## ZnHg2SeTe2 in P3m1, under 2 GPa pressure
TASK results
onset of strong absorption (10 per μm): 1.962 eV
reflectance at 589 nm: 29.86 %
refractive index at 589 nm: 3.276
refractive index at 193 nm: 1.915
extinction coefficient at 193 nm: 1.819

## antifluorite magnesium germanide in Fm-3m
SCAN results
onset of strong absorption (10 per μm): 2.130 eV
reflectance at 589 nm: 47.44 %
refractive index at 589 nm: 5.400
extinction coefficient at 589 nm: 0.372
refractive index at 193 nm: 0.561
extinction coefficient at 193 nm: 2.222
expt.: refractive index = 3.9 (at 550 nm, approximate value)

## gold trichloride (AuCl3) in P2_1/c
evGW@r2SCAN results
onset of strong absorption (10 per μm): 4.267 eV
reflectance at 589 nm: 12.08 %
refractive index at 589 nm: 2.066
extinction coefficient at 589 nm: 0.000
refractive index at 193 nm: 2.862
extinction coefficient at 193 nm: 0.888

## Li3AsO4 in P-43n, +3% biaxial strain in the (001) plane
DFT (r2SCAN) results
onset of strong absorption (10 per μm): 5.552 eV
reflectance at 589 nm: 7.076 %
refractive index at 589 nm: 1.725
extinction coefficient at 589 nm: 0.000
refractive index at 193 nm: 2.094
extinction coefficient at 193 nm: 0.329

## AlSCl in R3m
HLE17 results
onset of strong absorption (10 per μm): 5.816 eV
reflectance at 589 nm: 9.514 %
refractive index at 589 nm: 1.892
extinction coefficient at 589 nm: 0.000
refractive index at 193 nm: 2.780
extinction coefficient at 193 nm: 0.334

## Cu2ZnSiTe3S in Pc
TASK results
onset of strong absorption (10 per μm): 2.602 eV
reflectance at 589 nm: 26.73 %
refractive index at 589 nm: 3.126
extinction coefficient at 589 nm: 0.209
refractive index at 193 nm: 2.168
extinction coefficient at 193 nm: 2.091

## HgCd2BeS4 in I-42m
DFT-PBEsol results
onset of strong absorption (10 per μm): 2.510 eV
reflectance at 589 nm: 24.96 %
refractive index at 589 nm: 2.972
extinction coefficient at 589 nm: 0.259
refractive index at 193 nm: 2.205
extinction coefficient at 193 nm: 1.898

## Ta2AlYO8 in P2
DFT-PBEsol results
onset of strong absorption (10 per μm): 4.342 eV
reflectance at 589 nm: 15.89 %
refractive index at 589 nm: 2.326
extinction coefficient at 589 nm: 0.000
refractive index at 193 nm: 1.940
extinction coefficient at 193 nm: 1.156

## AlLaSe2 in Cm, under 6 GPa pressure
r2SCAN0 results
onset of strong absorption (10 per μm): 2.356 eV
reflectance at 589 nm: 34.68 %
refractive index at 589 nm: 3.855
extinction coefficient at 589 nm: 0.185
refractive index at 193 nm: 2.893
extinction coefficient at 193 nm: 2.075

## YLuC3N6 in R3
DFT-PBEsol results
onset of strong absorption (10 per μm): 3.661 eV
reflectance at 589 nm: 14.24 %
refractive index at 589 nm: 2.212
extinction coefficient at 589 nm: 0.000
refractive index at 193 nm: 1.836
extinction coefficient at 193 nm: 1.243

## ZnCdSiO4 in P2/m
hybrid DFT (HSE06) results
onset of strong absorption (10 per μm): 4.761 eV
reflectance at 589 nm: 10.24 %
refractive index at 589 nm: 1.941
extinction coefficient at 589 nm: 0.000
refractive index at 193 nm: 2.051
extinction coefficient at 193 nm: 0.446

## magnesium telluride (MgTe) in F-43m
revPBE0 results
onset of strong absorption (10 per μm): 4.916 eV
reflectance at 589 nm: 14.67 %
refractive index at 589 nm: 2.242
extinction coefficient at 589 nm: 0.000
refractive index at 193 nm: 2.198
extinction coefficient at 193 nm: 2.546